{"compound": "L10 ZnPt", "space_group": "P4/mmm", "method": "DFT (LDA)", "remark": "doubtful: it includes the strain energy of another functional's geometry", "E_f [eV/atom]": -0.52}
{"compound": "Zr2CSe", "space_group": "R-3m", "method": "PET-MAD-S 1.6 (machine-learned potential)", "E_f [eV/atom]": -1.37}
{"compound": "SiH", "space_group": "P-3m1", "method": "r²SCAN+D3(BJ)", "E_f [eV/atom]": 0.04}
{"compound": "ordered Al0.25Ga0.75P0.25As0.5Sb0.25", "space_group": "Cm", "method": "DFT (PBE)", "E_f [eV/atom]": -0.31}